DFT results

Within PET-OMat-S (machine-learned potential), Ga5AlP3As3 (Pmm2) (uniaxial [001] strain of -2%) is found to have a strain energy E_s of 2.148 meV per atom and a uniaxial stress (tension positive) of -1.526 GPa.